Calculated properties

Tb2RuAl3 (R-3m)
functional: DFT (PBE)
D_calc: 7.14 g/cm³
total density of states (TDOS) at E_F: 0.78 per eV per atom

YWN3 (P2_12_12_1, no. 19)
functional: HSE06 hybrid DFT
theoretical minimum direct band gap: 1.63 eV